DFT results

Task: estimate the r²SCAN result for HfTi6Sn in Amm2.
Answer: Hf-site V_zz -15.3 ×10²¹ V/m², η_Q(Hf) 0.68, absolute value of the nuclear quadrupole coupling constant of hafnium 1244 MHz, highest ν_NQR(Hf) 253 MHz, Sn-site V_zz -5.03 ×10²¹ V/m² and η_Q(Sn) 0.72

Q: What does r²SCAN+rVV10 give for RbLiSrI4 in P2_1/m?
A: The Rb-site V_zz is -2.02 ×10²¹ V/m², the η_Q(Rb) is 0.36, the absolute value of the nuclear quadrupole coupling constant of rubidium is 6.53 MHz, the highest ν_NQR(Rb) is 3.33 MHz, the Li-site V_zz is -0.026 ×10²¹ V/m² and the η_Q(Li) is 0.51.

Q: What does r²SCAN give for Ba2Pd6AuBi in R-3?
A: The Ba-site V_zz is -10.7 ×10²¹ V/m², the η_Q(Ba) is 0.00, the absolute value of the nuclear quadrupole coupling constant of barium is 60.9 MHz, the highest ν_NQR(Ba) is 30.4 MHz, the Pd-site V_zz is 10.1 ×10²¹ V/m² and the η_Q(Pd) is 0.23.

Q: What does r²SCAN+U give for Zn2FeTaO6 in P2_1/m?
A: The Fe-site V_zz is 2.70 ×10²¹ V/m², the η_Q(Fe) is 0.63, the Ta-site V_zz is 30.6 ×10²¹ V/m², the η_Q(Ta) is 0.20, the absolute value of the nuclear quadrupole coupling constant of tantalum is 2346 MHz and the highest ν_NQR(Ta) is 501 MHz.

Q: What does r²SCAN+rVV10 give for Sr2BrCl3 in Amm2?
A: The Br-site V_zz is -7.29 ×10²¹ V/m², the η_Q(Br) is 0.66, the absolute value of the nuclear quadrupole coupling constant of bromine is 54.4 MHz and the highest ν_NQR(Br) is 29.1 MHz.

Task: estimate the r²SCAN result for V6CrFe in C2/m.
Answer: Cr-site V_zz -0.71 ×10²¹ V/m², η_Q(Cr) 0.80, absolute value of the nuclear quadrupole coupling constant of chromium 2.56 MHz, highest ν_NQR(Cr) 1.41 MHz, Fe-site V_zz 0.58 ×10²¹ V/m² and η_Q(Fe) 0.73

Q: What does r²SCAN+U give for KAgPuBr6 in P-31c?
A: The Br-site V_zz is -12.3 ×10²¹ V/m², the η_Q(Br) is 0.77, the absolute value of the nuclear quadrupole coupling constant of bromine is 91.8 MHz and the highest ν_NQR(Br) is 50.2 MHz.

Task: estimate the r²SCAN result for LaYAu2Si2 in P-3m1.
Answer: La-site V_zz -1.57 ×10²¹ V/m², η_Q(La) 0.00, absolute value of the nuclear quadrupole coupling constant of lanthanum 7.80 MHz, highest ν_NQR(La) 1.67 MHz, Y-site V_zz -0.73 ×10²¹ V/m² and η_Q(Y) 0.00

Q: What does r²SCAN give for LiBa3Tc2O9 in P-3m1?
A: The Li-site V_zz is -0.03 ×10²¹ V/m², the Tc-site V_zz is -1.19 ×10²¹ V/m², the η_Q(Tc) is 0.45, the absolute value of the nuclear quadrupole coupling constant of technetium is 3.71 MHz and the highest ν_NQR(Tc) is 0.608 MHz.

Task: estimate the r²SCAN result for MgZrPd2Zn2 in P-3m1.
Answer: Mg-site V_zz -0.51 ×10²¹ V/m², η_Q(Mg) 0.00, absolute value of the nuclear quadrupole coupling constant of magnesium 2.47 MHz, highest ν_NQR(Mg) 0.742 MHz, Zr-site V_zz -3.72 ×10²¹ V/m² and η_Q(Zr) 0.00

Task: estimate the r²SCAN result for Li3Pu2ZrS6 in C2/m.
Answer: Zr-site V_zz -1.82 ×10²¹ V/m², η_Q(Zr) 0.48, absolute value of the nuclear quadrupole coupling constant of zirconium 7.73 MHz and highest ν_NQR(Zr) 2.23 MHz

Q: What does r²SCAN give for Li2CaOsO6 in P21/c?
A: The Li-site V_zz is -0.096 ×10²¹ V/m², the η_Q(Li) is 0.41, the absolute value of the nuclear quadrupole coupling constant of lithium is 0.093 MHz, the highest ν_NQR(Li) is 0.048 MHz, the Ca-site V_zz is 3.94 ×10²¹ V/m² and the η_Q(Ca) is 0.85.

Task: estimate the r²SCAN result for SrPt3Ga6 in P2_1/m.
Answer: Sr-site V_zz 4.23 ×10²¹ V/m², η_Q(Sr) 0.02, absolute value of the nuclear quadrupole coupling constant of strontium 31.2 MHz and highest ν_NQR(Sr) 5.20 MHz

Q: What does r²SCAN+U give for MnScF7 in P2_1?
A: The Mn-site V_zz is -4.44 ×10²¹ V/m², the η_Q(Mn) is 0.01, the absolute value of the nuclear quadrupole coupling constant of manganese is 35.4 MHz, the highest ν_NQR(Mn) is 10.6 MHz, the Sc-site V_zz is 3.30 ×10²¹ V/m² and the η_Q(Sc) is 0.16.

Task: estimate the r²SCAN result for Ni8RhS8 in Fm-3m.
Answer: Ni-site V_zz -4.42 ×10²¹ V/m², η_Q(Ni) 0.00, absolute value of the nuclear quadrupole coupling constant of nickel 17.3 MHz, highest ν_NQR(Ni) 8.66 MHz and Rh-site V_zz 0.00 ×10²¹ V/m²

Task: estimate the r²SCAN+rVV10 result for Tl2AcBiS4 in P2/m.
Answer: Bi-site V_zz -3.03 ×10²¹ V/m², η_Q(Bi) 0.83, absolute value of the nuclear quadrupole coupling constant of bismuth 30.9 MHz, highest ν_NQR(Bi) 4.86 MHz, Ac-site V_zz 14.9 ×10²¹ V/m² and η_Q(Ac) 0.43

Q: What does r²SCAN+rVV10 give for Ta2NbSe2S4 in P3m1?
A: The Nb-site V_zz is -7.93 ×10²¹ V/m², the η_Q(Nb) is 0.00, the absolute value of the nuclear quadrupole coupling constant of niobium is 61.4 MHz and the highest ν_NQR(Nb) is 10.2 MHz.

Q: What does r²SCAN give for Nb3CoB7 in Cmcm?
A: The Co-site V_zz is 2.24 ×10²¹ V/m², the η_Q(Co) is 0.06, the absolute value of the nuclear quadrupole coupling constant of cobalt is 22.8 MHz and the highest ν_NQR(Co) is 4.88 MHz.

Task: estimate the r²SCAN result for TaCuSn2 in P4/nmm.
Answer: Ta-site V_zz -15.4 ×10²¹ V/m², η_Q(Ta) 0.00, absolute value of the nuclear quadrupole coupling constant of tantalum 1181 MHz, highest ν_NQR(Ta) 253 MHz, Cu-site V_zz 0.56 ×10²¹ V/m² and η_Q(Cu) 0.00

Q: What does r²SCAN give for RhTa3S6 in P6_322?
A: The Rh-site V_zz is -0.41 ×10²¹ V/m², the η_Q(Rh) is 0.00, the S-site V_zz is 6.62 ×10²¹ V/m², the η_Q(S) is 0.23, the absolute value of the nuclear quadrupole coupling constant of sulfur is 11.1 MHz and the highest ν_NQR(S) is 5.60 MHz.

Q: What does r²SCAN+rVV10 give for SrCaMgAsP in Cmc2_1?
A: The As-site V_zz is 4.85 ×10²¹ V/m², the η_Q(As) is 0.62, the absolute value of the nuclear quadrupole coupling constant of arsenic is 36.5 MHz, the highest ν_NQR(As) is 19.4 MHz, the P-site V_zz is 2.17 ×10²¹ V/m² and the η_Q(P) is 0.07.

Q: What does r²SCAN give for MnPt4Zn5 in Pmma?
A: The Mn-site V_zz is -3.76 ×10²¹ V/m², the η_Q(Mn) is 0.37, the absolute value of the nuclear quadrupole coupling constant of manganese is 30.0 MHz and the highest ν_NQR(Mn) is 8.78 MHz.

Task: estimate the r²SCAN result for Ti3Pd2Zn in P4mm.
Answer: Zn-site V_zz -0.32 ×10²¹ V/m², η_Q(Zn) 0.00, absolute value of the nuclear quadrupole coupling constant of zinc 0.939 MHz and highest ν_NQR(Zn) 0.282 MHz

Q: What does r²SCAN give for V4ZnC2As in P-6m2?
A: The Zn-site V_zz is -6.70 ×10²¹ V/m², the η_Q(Zn) is 0.00, the absolute value of the nuclear quadrupole coupling constant of zinc is 19.8 MHz, the highest ν_NQR(Zn) is 5.93 MHz, the C-site V_zz is 0.20 ×10²¹ V/m² and the η_Q(C) is 0.00.

Task: estimate the r²SCAN result for V2MoRu3 in P4/mmm.
Answer: V-site V_zz 1.40 ×10²¹ V/m², η_Q(V) 0.00, absolute value of the nuclear quadrupole coupling constant of vanadium 1.76 MHz and highest ν_NQR(V) 0.378 MHz

Q: What does r²SCAN+rVV10 give for HgCd3Br8 in R-3m?
A: The Cd-site V_zz is 0.80 ×10²¹ V/m² and the η_Q(Cd) is 0.51.

Q: What does r²SCAN+rVV10 give for RhAuBi6 in R-3?
A: The Rh-site V_zz is -2.16 ×10²¹ V/m², the η_Q(Rh) is 0.00, the Bi-site V_zz is -32.2 ×10²¹ V/m², the η_Q(Bi) is 0.78, the absolute value of the nuclear quadrupole coupling constant of bismuth is 328 MHz and the highest ν_NQR(Bi) is 51.9 MHz.

Task: estimate the r²SCAN result for MnPd6As in P4/mmm.
Answer: Mn-site V_zz 0.43 ×10²¹ V/m², η_Q(Mn) 0.00, absolute value of the nuclear quadrupole coupling constant of manganese 3.42 MHz, highest ν_NQR(Mn) 1.03 MHz, As-site V_zz 0.65 ×10²¹ V/m² and η_Q(As) 0.00

Task: estimate the r²SCAN result for ZnV2O6 in C2/c.
Answer: Zn-site V_zz 0.46 ×10²¹ V/m², η_Q(Zn) 0.76, absolute value of the nuclear quadrupole coupling constant of zinc 1.35 MHz, highest ν_NQR(Zn) 0.372 MHz, V-site V_zz 4.42 ×10²¹ V/m² and η_Q(V) 0.72

Task: estimate the r²SCAN result for CaSi6N8 in Imm2.
Answer: Ca-site V_zz 4.37 ×10²¹ V/m², η_Q(Ca) 0.08, absolute value of the nuclear quadrupole coupling constant of calcium 4.32 MHz and highest ν_NQR(Ca) 0.924 MHz

Q: What does r²SCAN give for Zr5Si3N in P6_3/mcm?
A: The Si-site V_zz is 3.86 ×10²¹ V/m², the η_Q(Si) is 0.81, the N-site V_zz is -1.29 ×10²¹ V/m², the η_Q(N) is 0.00, the absolute value of the nuclear quadrupole coupling constant of nitrogen is 0.637 MHz and the highest ν_NQR(N) is 0.477 MHz.

Task: estimate the r²SCAN result for WCrB in Pnma.
Answer: W-site V_zz 5.45 ×10²¹ V/m², η_Q(W) 0.40, Cr-site V_zz 2.14 ×10²¹ V/m², η_Q(Cr) 0.17, absolute value of the nuclear quadrupole coupling constant of chromium 7.77 MHz and highest ν_NQR(Cr) 3.90 MHz